DFT results

According to r²SCAN, kotulskite (PdTe) (space group P6_3/mmc) has a centre of the filled Pd d states of -3.26 eV.